Calculated properties

N in place of O at the 180° domain wall on (110) in polar orthorhombic (Pca21) Hf0.5Zr0.5O2 (with the tetragonal pattern reversed and the polar layers in register, cations ordered in planes that alternate along c, charge -1, defect at (0.25, 0.25, 0.25) of the non-polar parent's cell, 4-fold O site, one defect per 74 Å² of wall, wall moving with oxygen crossing the cation plane) was studied in LDA on r2SCAN+rVV10 geometries (remark: not checked against measurements; depends on the cell's width; uncorrected for its images' field, which can attract the wall), where its barrier for the wall to step through the defect (easier direction) equals 0.112 eV, its barrier for the wall to step through the defect (harder direction) equals 0.321 eV, its highest overall climb for the wall to pass the defect (easier direction) equals 0.412 eV and its highest overall climb for the wall to pass the defect (harder direction) equals 0.432 eV.
Within HSE06 on r2SCAN+rVV10 geometries, wurtzite AlN with Ti replacing Al at the 180° domain wall on (11-20) (armchair IDB, q = +1, 1 defect per 107 Å² of wall, rigid planar wall motion) (remark: not checked against measurements; uncorrected for its images' field, which can attract the wall) is found to have a barrier for the wall to step through the defect (easier direction) of 1.774 eV, a barrier for the wall to step through the defect (harder direction) of 1.775 eV, a highest overall climb for the wall to pass the defect (easier direction) of 2.103 eV and a highest overall climb for the wall to pass the defect (harder direction) of 2.103 eV.
Zr in place of Hf at the 180° domain wall on (110) in polar orthorhombic (Pca21) Hf0.5Zr0.5O2 (with the tetragonal pattern reversed and the polar layers in register, cations ordered in planes that alternate along c, charge 0, defect at (0.5, 0.5, 0) of the non-polar parent's cell, one defect per 74 Å² of wall, wall moving with oxygen crossing the cation plane) was studied in LDA on r2SCAN+rVV10 geometries (remark: not checked against measurements; depends on the cell's width), where its barrier for the wall to step through the defect (easier direction) equals 0.244 eV, its barrier for the wall to step through the defect (harder direction) equals 0.275 eV, its highest overall climb for the wall to pass the defect (easier direction) equals 0.281 eV, its highest overall climb for the wall to pass the defect (harder direction) equals 0.282 eV and its barrier for the same area of wall without the defect equals 0.257 eV.
Within r2SCAN on r2SCAN+rVV10 geometries, the Ta_Li point defect in R3c LiTaO3, located at the 180° domain wall with wall plane (11-20) (Y wall, defect charged +4, at (0.25, 0.25, 0.25) of the rhombohedral cell of the unpolarized parent, 81 Å² of wall for each defect) (remark: not checked against measurements; the periodic cell distorts the wall's potential step; uncorrected for its images' field, which can attract the wall) is found to have a barrier for the wall to step through the defect (easier direction) of 1.245 eV, a barrier for the wall to step through the defect (harder direction) of 1.259 eV, a highest overall climb for the wall to pass the defect (easier direction) of 1.265 eV and a highest overall climb for the wall to pass the defect (harder direction) of 1.307 eV.
wurtzite AlN with Si replacing Al at the 180° domain wall on (21-30) (IDB* with kinks 2.5 u.c. apart, migration step = shift of the existing kinks, q = +1, A_wall = 123 Å² per defect) was studied in r2SCAN on r2SCAN+rVV10 geometries (remark: not checked against measurements; uncorrected for its images' field, which can attract the wall), where its barrier for the wall to step through the defect (easier direction) equals 1.707 eV, its barrier for the wall to step through the defect (harder direction) equals 1.707 eV, its highest overall climb for the wall to pass the defect (easier direction) equals 1.707 eV and its highest overall climb for the wall to pass the defect (harder direction) equals 1.768 eV.
Within r2SCAN on r2SCAN+rVV10 geometries, Be in place of Al at the 180° domain wall on (11-20) in wurtzite AlN (the armchair inversion boundary, charge -1, one defect per 107 Å² of wall, wall moving held flat) (remark: not checked against measurements; uncorrected for its images' field, which can attract the wall) is found to have a barrier for the wall to step through the defect (easier direction) of 1.938 eV, a barrier for the wall to step through the defect (harder direction) of 1.938 eV, a highest overall climb for the wall to pass the defect (easier direction) of 2.176 eV and a highest overall climb for the wall to pass the defect (harder direction) of 2.195 eV.
Within PBEsol on r2SCAN+rVV10 geometries, a (11-20) 180° domain wall decorated with a nitrogen vacancy in wurtzite AlN (armchair IDB, q = +1, 1 defect per 107 Å² of wall, rigid planar wall motion) (remark: not checked against measurements; uncorrected for its images' field, which can attract the wall) is found to have a barrier for the wall to step through the defect (easier direction) of 1.669 eV, a barrier for the wall to step through the defect (harder direction) of 1.669 eV, a highest overall climb for the wall to pass the defect (easier direction) of 2.091 eV and a highest overall climb for the wall to pass the defect (harder direction) of 2.107 eV.
Within r2SCAN+rVV10, niobium substituted on the hafnium site at the 180° domain wall on (010) in ferroelectric Pca2_1 HfO2 (DW type: tetragonal pattern conserved with no polar-layer offset, charge: +1, defect position in nonpolar parent cell: (0, 0, 0), DW area per defect: 53 Å², DW motion: O stays in its cation tetrahedron) (remark: not checked against measurements; uncorrected for its images' field, which can attract the wall) is found to have a barrier for the wall to step through the defect (easier direction) of 0.341 eV, a barrier for the wall to step through the defect (harder direction) of 0.384 eV, a highest overall climb for the wall to pass the defect (easier direction) of 0.499 eV and a highest overall climb for the wall to pass the defect (harder direction) of 0.500 eV.